Computed values

CaCr₂O₇ (calcium dichromate) (P2₁) was studied in r2SCAN, where its average on-site force constant of Ca equals 116 N/m, its average on-site force constant of Cr equals 996 N/m and its average on-site force constant of O equals 284 N/m.
η′-Cu₆Sn₅ was studied in r2SCAN, where its average on-site force constant of Cu equals 80 N/m and its average on-site force constant of Sn equals 95 N/m.
Within r2SCAN, Sc₃GaC (Pm3̄m) is found to have an average on-site force constant of Sc of 146 N/m, an average on-site force constant of Ga of 64 N/m and an average on-site force constant of C of 200 N/m.
ordered ZnSe₀.₇₅S₀.₂₅ (R3m) was studied in r2SCAN, where its average on-site force constant of Zn equals 102 N/m, its average on-site force constant of Se equals 148 N/m and its average on-site force constant of S equals 135 N/m.
Within r2SCAN, K₂Hf₂O₅ (Pnna) is found to have an average on-site force constant of K of 53 N/m, an average on-site force constant of Hf of 391 N/m and an average on-site force constant of O of 188 N/m.
Within r2SCAN, Co₂Al₅ (P6₃/mmc) is found to have an average on-site force constant of Co of 175 N/m and an average on-site force constant of Al of 147 N/m.
Within r2SCAN, C11b Zr₂Pd is found to have an average on-site force constant of Zr of 144 N/m and an average on-site force constant of Pd of 49 N/m.
Within r2SCAN, Sr₈RhSi₂O₁₄ (C2) is found to have an average on-site force constant of Sr of 122 N/m, an average on-site force constant of Rh of 510 N/m, an average on-site force constant of Si of 750 N/m and an average on-site force constant of O of 207 N/m.
Within r2SCAN, sulvanite-type copper tantalum sulfide is found to have an average on-site force constant of Cu of 74 N/m, an average on-site force constant of Ta of 451 N/m and an average on-site force constant of S of 163 N/m.
MgPtTeO6 (P42nm) was studied in r2SCAN, where its average on-site force constant of Mg equals 203 N/m, its average on-site force constant of Pt equals 673 N/m, its average on-site force constant of Te equals 651 N/m and its average on-site force constant of O equals 265 N/m.
SrCo3(P2O7)2 (P21/c) was studied in r2SCAN+U, where its average on-site force constant of Sr equals 91 N/m, its average on-site force constant of Co equals 161 N/m, its average on-site force constant of P equals 1014 N/m and its average on-site force constant of O equals 359 N/m.
Within r2SCAN, Ba3Hf2O5S2 (I4/mmm) is found to have an average on-site force constant of Ba of 104 N/m, an average on-site force constant of Hf of 289 N/m, an average on-site force constant of O of 144 N/m and an average on-site force constant of S of 114 N/m.
Within r2SCAN, LiGa(SeO₃)₂ (I4̄2d) is found to have an average on-site force constant of Li of 66 N/m, an average on-site force constant of Ga of 265 N/m, an average on-site force constant of Se of 549 N/m and an average on-site force constant of O of 247 N/m.
Within r2SCAN, RbMnO₄ (rubidium permanganate) (Pnma) is found to have an average on-site force constant of Rb of 31 N/m, an average on-site force constant of Mn of 1142 N/m and an average on-site force constant of O of 286 N/m.
hexagonal ZIS (P3̄m1) was studied in r2SCAN+rVV10, where its average on-site force constant of Zn equals 110 N/m, its average on-site force constant of In equals 146 N/m and its average on-site force constant of S equals 127 N/m.
Within r2SCAN, ZrMnSi (Pnma) is found to have an average on-site force constant of Zr of 181 N/m, an average on-site force constant of Mn of 151 N/m and an average on-site force constant of Si of 179 N/m.